DFT results

cubic Ca3YAs3 (P213, No. 198) was studied in r2SCAN, where its nearest neighbours (Y–As) equals 2.86 Å and its nearest neighbours (Ca–As) equals 2.93 Å.